| formula | symmetry | method | remark | result | experiment |
|---|---|---|---|---|---|
| CaMn<sub>2</sub>As<sub>2</sub> (calcium manganese arsenide) | P-3m1, trigonal | r²SCAN | - | largest atomic moment 4.05 μB; magnetisation 0.00 T; lead of parallel spins over the best other order -329 meV per magnetic atom | - |
| Ni<sub>7</sub>Ga<sub>2</sub>O<sub>10</sub> (nickel gallium oxide) | P2<sub>1</sub>/m, monoclinic | r2SCAN+U | - | largest atomic moment 1.69 μB; magnetisation 0.06 T; lead of parallel spins over the best other order -86 meV per magnetic atom | - |
| FeSn(BO<sub>3</sub>)<sub>2</sub> | R-3, rhombohedral | r2SCAN+U | - | largest atomic moment 3.52 μB; magnetisation 0.00 T; lead of parallel spins over the best other order -1 meV per magnetic atom | - |
| Sr2Bi3FeO12 | P-31m | HSE06 | - | largest atomic moment 2.64 μB; magnetisation 0.00 T; lead of parallel spins over the best other order -2 meV per magnetic atom | - |
| Ti5MoN6 | P4/mmm | r²SCAN | - | largest atomic moment 0.43 μB; magnetisation 0.00 T; size of the spin polarisation at Fermi level 0.00 %; lead of parallel spins over the best other order -13 meV per magnetic atom | - |
| Fe<sub>2</sub>W<sub>2</sub>O<sub>9</sub> (iron tungsten oxide) | Cmmm, orthorhombic | r²SCAN | - | largest atomic moment 3.68 μB; magnetisation 0.00 T; size of the spin polarisation at Fermi level 0.00 %; lead of parallel spins over the best other order -170 meV per magnetic atom | - |
| U-Cu compound UCu<sub>5</sub> | F-43m, cubic | r²SCAN | - | largest atomic moment 2.19 μB; magnetisation 0.00 T; size of the spin polarisation at Fermi level 0.00 %; lead of parallel spins over the best other order -58 meV per magnetic atom | ordered moment 1.55 μB (AuBe5 type, for U, neutron diffraction) |
| CuSc<sub>7</sub>O<sub>12</sub> (copper scandium oxide) | R3, rhombohedral | r²SCAN | the magnetic order is undecided | largest atomic moment 1.01 μB; magnetisation 0.10 T; lead of parallel spins over the best other order 0.0 meV per magnetic atom | - |
| FeWN2 | P63/mmc | r²SCAN | - | largest atomic moment 3.41 μB; magnetisation 1.19 T; size of the spin polarisation at Fermi level 100 %; lead of parallel spins over the best other order 18 meV per magnetic atom | - |
| TiMnGe (titanium manganese germanide) | Pnma, orthorhombic | r²SCAN | - | largest atomic moment 3.25 μB; magnetisation 0.00 T; size of the spin polarisation at Fermi level 0.00 %; lead of parallel spins over the best other order -48 meV per magnetic atom | - |
| Ni<sub>7</sub>FeO<sub>8</sub> (nickel iron oxide) | I4/mmm, tetragonal | r2SCAN+U | - | largest atomic moment 3.40 μB; magnetisation 0.16 T | - |
| CuMn2AlO6 | P1 | r2SCAN+U | - | largest atomic moment 3.27 μB; magnetisation 0.24 T; lead of parallel spins over the best other order -27 meV per magnetic atom | - |
| Sc2Fe3Co | R-3m | r²SCAN | - | largest atomic moment 2.62 μB; magnetisation 0.91 T; size of the spin polarisation at Fermi level 19 %; lead of parallel spins over the best other order 202 meV per magnetic atom | - |
| Gd<sub>7</sub>HfV<sub>7</sub>SiO<sub>32</sub> | I222, orthorhombic | HSE06 | the magnetic order is undecided | largest atomic moment 6.90 μB; magnetisation 0.13 T; lead of parallel spins over the best other order -1 meV per magnetic atom | - |
| LiFeVO<sub>4</sub> (lithium iron vanadium oxide) | Imma, orthorhombic | r2SCAN+U | - | largest atomic moment 3.97 μB; magnetisation 0.00 T; lead of parallel spins over the best other order -16 meV per magnetic atom | - |
| manganese gallium nitride | Cmcm, orthorhombic | r²SCAN | - | largest atomic moment 3.21 μB; magnetisation 0.55 T; size of the spin polarisation at Fermi level 21 %; lead of parallel spins over the best other order -87.1 meV per magnetic atom | Mn3GaN (cubic, Pm-3m): ordered moment 2.34 μB (for Mn, 4.2 K) |